Computed values

silanol-terminated SiO₂(101) in the α-cristobalite structure, αOH = 4.9 OH/nm² (single silanols only), reaction O-TaCl4* + BH3 → O-TaHCl3* + BH2Cl (ligand swap with a co-reactant; following O-H* + TaCl5 → O-TaCl4* + HCl; the grafted Ta is bonded to one O and one OH of the surface), 1.63 nm² cell by transition-state theory on HSE06-D3(BJ)//r²SCAN+rVV10 (remark: not checked against measurements; the products lie above the transition state; the saddle may be that of another motion) → log10 of the reaction rate per free site in s⁻¹ from the gas at 1 Torr and 200 °C 2.5, log10 of the reaction rate per free site in s⁻¹ from the gas at 1 Torr and 300 °C 2.8, log10 of the reaction rate per free site in s⁻¹ from the gas at 1 Torr and 400 °C 3.1, log10 of the rate constant in s⁻¹ from the adsorbed state at 100 °C 1.7, log10 of the rate constant in s⁻¹ from the adsorbed state at 200 °C 4.5, log10 of the rate constant in s⁻¹ from the adsorbed state at 300 °C 6.4